Calculated properties

Crystal	Space group	Theory	Result
BaIrSn	P4/nmm	r2SCAN+rVV10	theoretical density 8.88 g/cc; ΔE vs. competing phases 73 meV per atom; energy of cohesion 4.94 eV atom⁻¹; D(E_F) 0.67 per eV per atom
ZnFe2(SeO3)4	Pc	r2SCAN+U	largest atomic magnetic moment 3.99 μ_B; saturation magnetization 0.00 T; E(lowest non-FM order) − E(FM) -16 meV per magnetic atom
KCuBeTiSe3S	Ama2	DFT (r2SCAN)	theoretical density 3.67 g/cc; ΔE vs. competing phases 73 meV per atom; energy of cohesion 4.07 eV atom⁻¹
copper selenophosphate	I-42m	DFT (r2SCAN)	modulus of rigidity 30 GPa; Young's modulus E 80 GPa